Crystal	Symmetry	experiment	Functional	Result
Na2ThUN4	P2/m	-	r2SCAN shifted to the HSE06 gap	refractive index n for 589 nm light polarised nearly normal to the b–c plane 2.30; n (E ∥ b, λ = 589 nm) 2.84; refractive index at 589 nm at 5° to the c axis 2.89
Ca2RhF8	C2/m	-	r2SCAN shifted to the HSE06 gap	RI at 589 nm (vibration direction 16° from b) 1.58; refractive index at 589 nm for light polarized at 32° to a 1.68; refractive index at 589 nm at 12° to the c axis 1.90
layered alpha-LiAlO2	-	LiAlO2 (phase not stated): refractive index = 1.606 (at 589 nm, along c); LiAlO2 (γ, P41212): refractive index = 1.6197 (single crystal, at 633 nm, in the basal plane)	r2SCAN shifted to the HSE06 gap	index of refraction at 589 nm for light polarized perpendicular to the c-axis 1.69; c-axis refractive index at 589 nm 1.67
tetragonal Ba2PoO4	I4/mmm	-	r2SCAN shifted to the HSE06 gap	index of refraction at 589 nm for light polarized perpendicular to the c-axis 2.29; c-axis refractive index at 589 nm 2.36